{"compound": "heterostructure of monolayer MoS2 on polar monolayer CuGaP2Se6", "system": "commensurate 2×2 on 1×1 cell with the polar layer strained, its dipole moment away from MoS2, contact on the side without Cu", "method": "rev-vdW-DF2", "remark": "not checked against measurements; sensitive to the choice of valence shells", "interlayer binding energy [meV/Å²]": 17.56, "interlayer spacing between the facing atomic planes [Å]": 3.340}
{"compound": "5-layer stack of InSe in AbbA BccB CaaC BccB AbbA stacking", "system": "stacking listed bottom to top, anions in uppercase", "method": "optB86b-vdW", "remark": "not checked against measurements; sensitive to the choice of valence shells", "interlayer binding energy (per interface) [meV/Å²]": 18.84}
{"compound": "a 5-layer stack of MoS2 in AbA BaB CbC BcB CbC stacking", "system": "sites lettered from the bottom, anions in capitals", "method": "rev-vdW-DF2", "remark": "not checked against measurements; this method probably binds layers somewhat too strongly", "interlayer binding energy (per interface) [meV/Å²]": 22.74}
{"compound": "4-layer GaS with AbbA BccB CaaC BccB stacking", "system": "stacking listed bottom to top, anions in uppercase", "method": "rev-vdW-DF2", "remark": "not checked against measurements; this method probably binds layers somewhat too strongly", "interlayer binding energy (per interface) [meV/Å²]": 15.89}
{"compound": "6-layer stack of BN in Ab Bc Ab Ca Ab Bc stacking", "system": "stacking listed bottom to top, anions in uppercase", "method": "r²SCAN+rVV10", "remark": "not checked against measurements", "interlayer binding energy (per interface) [meV/Å²]": 21.71}